First-principles data

Task: estimate the hybrid DFT (HSE06) result for WC-type ruthenium monoboride.
Answer: computed bandgap energy 0.00 eV

Task: estimate the DFT-PBEsol result for BiIn2Ni2Co2Sb (space group Pm) (2:2 superlattice).
Answer: computed bandgap energy 0.00 eV

Task: estimate the PBE0 result for Hf2SiGeO8 (space group P2/c) (2:2 superlattice).
Answer: computed bandgap energy 7.67 eV

Task: estimate the hybrid DFT (HSE06) result for Co3RuTaTi (space group R3m).
Answer: computed bandgap energy 0.00 eV